ωB97M-V//ωB97X-D3(BJ) run on the gas-phase dissociative electron attachment e⁻ + MgEt2 → MgEt⁻ + C2H5 (remark: not checked against measurements) finished: thermodynamic threshold (T = 0 K) = 1.54 eV
transition-state theory on r²SCAN+rVV10 run on stepped (000-1) surface of 4H-SiC (bilayer step height), all other surface sites capped by H, reaction H2(g) + Cl* → H* + HCl(g) (exchange with a surface group; the two bonds swap partners) at a surface Si atom at a step's edge, H bonded to a neighbouring Si, A = 2.62 nm² per cell (remark: not checked against measurements) finished: log10 of the reaction rate per free site in s⁻¹ from the gas at 1 Torr and 1100 °C = -4.3, log10 of the reaction rate per free site in s⁻¹ from the gas at 1 Torr and 1350 °C = -2.8, log10 of the reaction rate per free site in s⁻¹ from the gas at 1 Torr and 1600 °C = -1.6
B3LYP-D4/C-PCM run on the second transition state in the aqueous oxidation of the In-P bond of InCl2(H2O)-PH2 (a cluster model of InP) by Br2, 3 further explicit waters, etchant at 1 mol/L, multistep oxidation; at this point: In-P breaks (remark: the vibrations don't confirm a saddle) finished: In-P bond distance (bond to the leaving group) = 3.486 Å, imag. freq. (abs. value) = 24 cm-1
r²SCAN+rVV10 with HSE06 band edges run on AlSb (F-43m), P on Al's site, in the growth that favours it most, with chemical potentials relative to the elements of -0.98 eV for P and -0.48 eV for Al (remark: an unsure finite-size correction; not checked against measurements) finished: defect formation energy ΔH_D,q (q = -4, E_F = E_V) = 10.20 eV
rev-vdW-DF2 run on MoBr on Si-terminated Mo5Si3(110) (remark: this method missed its lab check) finished: formation energy (reference species: Mo(s), HBr(g), H2(g)) = -0.70 eV
RPA@PBEsol//r²SCAN+rVV10 run on AlCl3 adsorbed on bare Ru(0001), coverage 0.99 per nm², intact (remark: not checked against measurements; counts from the monomer, though the vapour can be largely dimers; at best metastable, as a reacted form is lower in r2SCAN+rVV10) finished: binding energy to the surface (negative if bound) = -2.02 eV
DFT (LDA) run on (Mg, Zr)-codoped w-AlN with Mg on 16.7% and Zr on 16.7% of cation sites, fully relaxed, single Al32Mg8Zr8N48 SQS (remark: not checked against measurements) finished: lattice constant a = 3.226 Å, lattice parameter c = 4.986 Å
HSE06 on r²SCAN geometries run on amorphous In-Ga-Zn oxide (In:Ga:Zn = 1:3:6), O atom (bonded to 1 Ga and 2 Zn; to 1 In, 1 Ga and 2 Zn without the defect; 3.94 Å from the defect) at an O vacancy (charge +2; the missing O was bonded to 1 In and 3 Zn; nearest metals Zn at 2.2 Å, In at 2.4 Å, Zn at 2.8 Å, Ga at 3.0 Å and Zn at 3.0 Å) (remark: such values missed their lab check; a learned potential made the glass) finished: ¹⁷O QCC (C_Q) = 3.28 MHz
DFT-HSE06 run on anatase TiO2 (I41/amd), Bi on Ti's site, in its lowest form at each charge (remark: not checked against measurements) finished: Ω_rel for q = -1 with E_F at the valence-band maximum = 20.6 Å3, relaxation volume for q = -1, E_F at the CBM = 20.8 Å3, strain derivative of the defect formation energy, dE_f/dε, for biaxial tension in the (001) plane, q = -1, E_F at the VBM = -220 meV/%, formation energy strain slope, uniaxial tension ∥ [100], q = -1, E_F − E_VBM = 0 = -87 meV/%
r²SCAN+rVV10 run on La,Y-codoped m-ZrO2 (P21/c), 3.12% La and 3.12% Y per cation site, compensating V_O on 1.56% of O sites, fully relaxed, single Zr30LaYO63 SQS (remark: not checked against measurements) finished: total energy relative to the ferroelectric orthorhombic phase (Pca21) = -16.8 meV per formula unit
DFT-r2SCAN run on titanium aluminide (TiAl) (P4/mmm), fluorine interstitial migration, rate-limiting transition state for 3D diffusion, F with 1 Al and 2 Ti neighbors (remark: run without spin, though r2SCAN would give the crystal moments) finished: lower local-mode energy ħω_⊥ of fluorine transverse to the path (frozen host) = 40 meV, vibrational quantum of F for the higher of two modes orthogonal to the reaction coordinate (rigid host) = 68 meV
rev-vdW-DF2 run on SiCH3 adsorbed on Si-terminated hexagonal MoSi2(10-11) finished: nearest-neighbor distance from adsorbate Si to surface Si = 2.48 Å, shortest Si–Mo bond length between adsorbate and surface = 2.59 Å, intramolecular C–H bond length of the adsorbed species = 1.10 Å, intramolecular C–Si bond length of the adsorbed species = 1.89 Å
DFT-HSE06 run on quartz (silica) (P3_221), carbon–tin defect pair (C_{O}–Sn_{Si}), charge +1, spin 1/2, about C1 symmetry, nucleus: Si with 4 O at 1.59 to 1.70 Å, 2.93 Å from the atom with the most spin (remark: this charge is never the stable one) finished: Voronoi spin population of the atom = 0.007 electrons, N_s↑ − N_s↓ in the atom's PAW sphere = 0.002 electrons, p-orbital spin population in the atom's PAW sphere = 0.004 electrons, N_d↑ − N_d↓ in the atom's PAW sphere = 0.002 electrons
RPBE on rescaled r²SCAN geometries run on ruthenium aluminide (RuAl) (Pm-3m), freestanding 0.75-nm-thick (100)-oriented thin film, conduction along [010] at 300 K, ordered array of 5.6 fluorine adatoms per nm² on the upper face of 5 atomic layers ending in aluminum on both sides (remark: not checked against measurements) finished: width-normalised ballistic conductance for a chemical potential shift of -0.2 eV = 8.56 G₀/nm, width-normalised ballistic conductance for a chemical potential shift of -0.1 eV = 7.45 G₀/nm, width-normalised ballistic conductance for a chemical potential shift of +0.1 eV = 5.10 G₀/nm, width-normalised ballistic conductance for a chemical potential shift of +0.2 eV = 5.23 G₀/nm
HSE06 on r²SCAN geometries run on amorphous InGaZnO4 with a low mass density of 4.75 g cm⁻³, In atom (bonded to 6 O; 3.94 Å from the defect) at an O vacancy (charge 0; the missing O was bonded to 3 In; nearest metals In at 1.8 Å, In at 1.9 Å, In at 2.3 Å, Ga at 3.2 Å and Zn at 3.6 Å) (remark: such values missed their lab check, which had only other elements; a learned potential made the glass) finished: QCC C_Q for In-115 = 261 MHz
r²SCAN+rVV10 run on ZrCl4 on the Si(100)-(2×1):F surface, one F on every dimer atom, 0.85 intact molecules per nm² (remark: not checked against measurements; at best metastable, as a reacted form is lower in r2SCAN+rVV10) finished: binding energy to the surface (negative if bound) = -0.68 eV